DFT results

* amorphous InGaZnO4 (cooled at 3 K/ps), O atom (neighbours Ga at 1.86 Å (which has 4 O), Zn at 1.98 Å (5 O), Ga at 2.09 Å (6 O), In at 2.39 Å (3 O); 3.49 Å from the defect) at an O vacancy (charge 0; the missing O was bonded to 1 In, 1 Ga and 2 Zn; nearest metals In at 1.5 Å, Ga at 1.8 Å, Zn at 2.2 Å, Zn at 2.7 Å and Ga at 3.5 Å): LAK on r2SCAN geometries (remark: such values missed their lab check; a learned potential made the glass; includes a lasting rearrangement of the glass) electric quadrupole coupling constant C_Q of the O-17 nucleus 2.89 MHz, quadrupole asymmetry parameter η 0.76